{"formula": "ferroelectric t-PbTiO3(001) (P4mm) between (001)-oriented gold plates with no voltage across them", "case": "16 cation planes thick, ending in TiO2 below and PbO above, fcc Au strained to fit the film, abrupt single-domain model, polarized toward the top interface, reached by spontaneous reversal from the opposite polarity", "xc": "PBEsol on r²SCAN+rVV10 geometries", "remark": "not checked against measurements; the electrode is strained by up to 5.7%", "normal component of the electric field within the film (negative if directed against the polarisation) [MV/cm]": -2.1}
{"formula": "a shorted capacitor of tetragonal (P4mm) KNbO3 (001) between SrO-ended SrMoO3(001) electrodes", "case": "17 cation planes thick, ending in NbO2, cubic perovskite SrMoO3 strained to fit the film, started as one domain, polarity named as it started", "xc": "r²SCAN+rVV10", "remark": "not checked against measurements; the film split into two opposed domains, so its polarization and field are only means; sensitive to the k-mesh; carriers spilled into the film in r2SCAN+rVV10, so barriers and fields reflect a pinned band edge, not the interface; rough, as the potential in the film isn't linear", "normal component of the electric field within the film (negative if directed against the polarisation) [MV/cm]": 0.0}
{"formula": "a shorted capacitor of polar (Pca21) Hf0.5Zr0.5O2 (001) between Mo(110) electrodes", "case": "8 cation planes thick, ordered alloy, bcc Mo strained to fit the film, abrupt single-domain model, polarization counted from cubic fluorite, with Nb in place of the metal of the electrode's first plane at its top interface, polarized toward the top interface", "xc": "r²SCAN+rVV10", "remark": "not checked against measurements", "normal component of the electric field within the film (negative if directed against the polarisation) [MV/cm]": -2.1}
{"formula": "ferroelectric orthorhombic (Pca2_1) Hf0.5Zr0.5O2(111) sandwiched between short-circuited Rh(111) electrodes", "case": "6 cation planes thick, ordered alloy, fcc Rh strained to fit the film, abrupt single-domain model, polarization counted from cubic fluorite, with 1/2 H added for each outermost cation at its top interface, polarized toward the top interface", "xc": "r²SCAN+rVV10", "remark": "not checked against measurements", "normal component of the electric field within the film (negative if directed against the polarisation) [MV/cm]": 0.7}
{"formula": "a shorted capacitor of polar (Pca21) Hf0.5Zr0.5O2 (111) between Pt(111) electrodes", "case": "6 cation planes thick, ordered alloy, fcc Pt strained to fit the film, abrupt single-domain model, polarization counted from cubic fluorite, with 1/2 N added for each outermost cation at its top interface, polarized away from the top interface", "xc": "TASK on r²SCAN+rVV10 geometries", "remark": "not checked against measurements; an electrode reconstructed", "normal component of the electric field within the film (negative if directed against the polarisation) [MV/cm]": -3.4}
{"formula": "wurtzite-phase Al0.67Sc0.33N(0001) layer between two platinum (111) contacts held at the same potential", "case": "8 cation planes thick, ordered alloy with zigzag chains of the rarer cation, fcc Pt strained to fit the film, abrupt single-domain model, with Al in place of the metal of the electrode's first plane at its top interface, polarized toward the top interface", "xc": "PBEsol on r²SCAN+rVV10 geometries", "remark": "not checked against measurements; an electrode reconstructed", "normal component of the electric field within the film (negative if directed against the polarisation) [MV/cm]": -2.1}
{"formula": "short-circuited TiN(111)/Pca2_1-Hf0.5Zr0.5O2(001)/TiN(111) heterostructure with each electrode terminated by its N plane", "case": "8 cation planes thick, ordered alloy, rock-salt TiN strained to fit the film, abrupt single-domain model, polarization counted from cubic fluorite, with 1 O added for each outermost cation at its top interface, polarized toward the top interface", "xc": "RPBE on r²SCAN+rVV10 geometries", "remark": "not checked against measurements; an electrode reconstructed", "normal component of the electric field within the film (negative if directed against the polarisation) [MV/cm]": 1.0}
{"formula": "NbN/Al0.86B0.14N/NbN stack in short circuit ((0001)-oriented wurtzite film, N-terminated (111) electrodes)", "case": "8 cation planes thick, ordered alloy with zigzag chains of the rarer cation, rock-salt NbN strained to fit the film, single domain", "xc": "r²SCAN+rVV10", "remark": "not checked against measurements; an electrode reconstructed; an interface reacted", "normal component of the electric field within the film (negative if directed against the polarisation) [MV/cm]": -5.5}
{"formula": "wurtzite-phase Al0.86B0.14N(0001) layer between two tungsten (111) contacts held at the same potential", "case": "8 cation planes thick, ordered alloy with zigzag chains of the rarer cation, bcc W strained to fit the film, abrupt single-domain model", "xc": "r²SCAN+rVV10", "remark": "not checked against measurements", "normal component of the electric field within the film (negative if directed against the polarisation) [MV/cm]": -4.3}
{"formula": "a shorted capacitor of polar (Pca21) HfO2 (001) between Ti-ended TiN(111) electrodes", "case": "8 cation planes thick, rock-salt TiN strained to fit the film, abrupt single-domain model, polarization counted from cubic fluorite, with 1 O added for each outermost cation at its top interface, polarized toward the top interface", "xc": "PBEsol on r²SCAN+rVV10 geometries", "remark": "not checked against measurements", "normal component of the electric field within the film (negative if directed against the polarisation) [MV/cm]": -1.1}
{"formula": "(001)-oriented polar orthorhombic Hf0.5Zr0.5O2 (space group Pca2_1) between short-circuited (110)-oriented tungsten electrodes", "case": "8 cation planes thick, ordered alloy, bcc W strained to fit the film, abrupt single-domain model, polarization counted from cubic fluorite, with Pt in place of the metal of the electrode's first plane at its top interface, polarized away from the top interface", "xc": "TASK on r²SCAN+rVV10 geometries", "remark": "not checked against measurements; an electrode reconstructed", "normal component of the electric field within the film (negative if directed against the polarisation) [MV/cm]": -1.1}
{"formula": "wurtzite-phase Zn0.67Mg0.33O(0001) layer between two tungsten (110) contacts held at the same potential", "case": "8 cation planes thick, ordered alloy with zigzag chains of the rarer cation, bcc W strained to fit the film, single domain", "xc": "RPBE on r²SCAN+rVV10 geometries", "remark": "not checked against measurements; the electrode is strained by up to 5.7%; an interface reacted; carriers spilled into the film in r2SCAN+rVV10, so barriers and fields reflect a pinned band edge, not the interface", "normal component of the electric field within the film (negative if directed against the polarisation) [MV/cm]": 3.5}
{"formula": "(001)-oriented polar orthorhombic HfO2 (space group Pca2_1) between short-circuited (110)-oriented molybdenum electrodes", "case": "8 cation planes thick, bcc Mo strained to fit the film, abrupt single-domain model, polarization counted from cubic fluorite, with 1/2 N added for each outermost cation at its top interface, polarized away from the top interface", "xc": "r²SCAN+rVV10", "remark": "not checked against measurements", "normal component of the electric field within the film (negative if directed against the polarisation) [MV/cm]": 2.4}
{"formula": "short-circuited IrO2(100)/Pca2_1-Hf0.5Zr0.5O2(001)/IrO2(100) heterostructure with each electrode terminated by its O plane", "case": "10 cation planes thick, ordered alloy, rutile IrO2 strained to fit the film, abrupt single-domain model, polarization counted from cubic fluorite", "xc": "TASK on r²SCAN+rVV10 geometries", "remark": "not checked against measurements; the film became distorted at an interface", "normal component of the electric field within the film (negative if directed against the polarisation) [MV/cm]": -9.7}
{"formula": "a shorted capacitor of polar (Pca21) HfO2 (111) between Ru(0001) electrodes", "case": "6 cation planes thick, hcp Ru strained to fit the film, abrupt single-domain model, polarization counted from cubic fluorite, with 1/2 O removed for each outermost cation at its top interface, polarized toward the top interface", "xc": "PBEsol on r²SCAN+rVV10 geometries", "remark": "not checked against measurements", "normal component of the electric field within the film (negative if directed against the polarisation) [MV/cm]": -1.0}
{"formula": "(111)-oriented polar orthorhombic ZrO2 (space group Pca2_1) between short-circuited (0001)-oriented ruthenium electrodes", "case": "6 cation planes thick, hcp Ru strained to fit the film, abrupt single-domain model, polarization counted from cubic fluorite, with 1/2 O removed and 1/2 N added for each outermost cation at its top interface, polarized toward the top interface", "xc": "RPBE on r²SCAN+rVV10 geometries", "remark": "not checked against measurements", "normal component of the electric field within the film (negative if directed against the polarisation) [MV/cm]": -0.8}
{"formula": "short-circuited capacitor of tetragonal P4mm PbZr0.5Ti0.5O3(001) with Ir-terminated IrAl(001) electrodes", "case": "17 cation planes thick, ending in (Zr,Ti)O2, ordered alloy, CsCl-type IrAl strained to fit the film, abrupt single-domain model", "xc": "r²SCAN+rVV10", "remark": "not checked against measurements; the electrode is strained by up to 5.7%; sensitive to the k-mesh; carriers spilled into the film in r2SCAN+rVV10, so barriers and fields reflect a pinned band edge, not the interface", "normal component of the electric field within the film (negative if directed against the polarisation) [MV/cm]": -4.1}
{"formula": "wurtzite-phase AlN(0001) layer between two platinum (111) contacts held at the same potential", "case": "8 cation planes thick, fcc Pt strained to fit the film, abrupt single-domain model, with 1/3 N removed for each outermost cation at its top interface, polarized toward the top interface", "xc": "PBEsol on r²SCAN+rVV10 geometries", "remark": "not checked against measurements; an electrode reconstructed", "normal component of the electric field within the film (negative if directed against the polarisation) [MV/cm]": -10.4}
{"formula": "wurtzite Zn0.67Mg0.33O(0001) sandwiched between short-circuited N-terminated WN(0001) electrodes", "case": "8 cation planes thick, ordered alloy with zigzag chains of the rarer cation, NiAs-type WN strained to fit the film, abrupt single-domain model", "xc": "LDA on r²SCAN+rVV10 geometries", "remark": "not checked against measurements; an electrode reconstructed; carriers spilled into the film in r2SCAN+rVV10, so barriers and fields reflect a pinned band edge, not the interface", "normal component of the electric field within the film (negative if directed against the polarisation) [MV/cm]": -3.1}
{"formula": "(001)-oriented polar orthorhombic ZrO2 film (space group Pca2_1) between two short-circuited IrAl(110) electrodes", "case": "8 cation planes thick, CsCl-type IrAl strained to fit the film, abrupt single-domain model, polarization counted from cubic fluorite", "xc": "r²SCAN+rVV10", "remark": "not checked against measurements", "normal component of the electric field within the film (negative if directed against the polarisation) [MV/cm]": 2.2}
{"formula": "SrRuO3/t-PbTiO3 (P4mm)/SrRuO3 (001) junction with SrO-terminated electrodes at zero bias (short circuit)", "case": "17 cation planes thick, ending in TiO2, cubic perovskite SrRuO3 strained to fit the film, abrupt single-domain model, with Nb in place of all the outermost cations at its top interface, polarized away from the top interface", "xc": "RPBE on r²SCAN+rVV10 geometries", "remark": "not checked against measurements; sensitive to the k-mesh; carriers spilled into the film in r2SCAN+rVV10, so barriers and fields reflect a pinned band edge, not the interface", "normal component of the electric field within the film (negative if directed against the polarisation) [MV/cm]": -1.6}